Formula  System  Theory  Largest slab-atom displacement at the moment the ejected SiH comes clear [angstrom]
H-terminated Si(110) (one H per surface Si atom)  recoil ejection of SiH from the surface, kick 50° from the outward normal at a random open azimuth to the group SiH as a whole, which has 3 Si-Si bonds to the surface and whose Si lies 1.22 Å below the highest atom, 1.25 nm² cell at 0 K, one trajectory after a recoil of 12.64 eV  r2SCAN molecular dynamics  2.03